Q: What does r²SCAN give for A15 InNb₃ (uniaxial [110] strain of +0.75%)?
A: The crystallographic density D_x is 8.757 g/cm³, the ⟨d_NN⟩ is 2.725 Å, the smallest first-neighbour distance of indium is 2.952 Å, the maximum distance from In to its first-shell neighbors is 2.977 Å and the strain averaged over the two transverse directions is -0.453 %.

Q: What does HSE12 give for SnGa₂Rh₂ (P3̄m1)?
A: The calculated band-gap energy is 0.00 eV.

Task: estimate the HSE result for Cu₂SiSe₂S (Cmc2₁).
Answer: V/N 19.8 Å3/atom

Task: estimate the HSE result for RhKGeS₄ (Imma) (keeping the AgRhGeS₄ lattice).
Answer: calculated band-gap energy 2.31 eV

Q: What does PET-OMat-S (machine-learned potential) give for AcRuCoO6 (P-31c)?
A: The V/N is 13.4 Å3/atom.

Task: estimate the PET-MAD-S 1.6 (machine-learned potential) result for CuTi₆Te₂ (P6̄2m).
Answer: V/N 17.6 Å3/atom

Task: estimate the TPSS result for InAuTeSe (P4mm).
Answer: V/N 24.8 Å3/atom

Q: What does GFN1-xTB (tight binding) give for ZnBe₄Se₅ (I4̄m2)?
A: The min. optical phonon freq. at Γ (imag. as negative) is 72.96 1/cm.